Computed values

| formula | symmetry | functional | result |
|---|---|---|---|
| rhombohedral RhPd₃ZnIn₃(10-11) surface | R-3m, rhombohedral | r2SCAN | γ_surf 0.97 J m⁻² |
| monoclinic Li₂CoN | P2₁/c, monoclinic | r2SCAN | rigidity modulus 37 GPa; modulus of elasticity 93 GPa |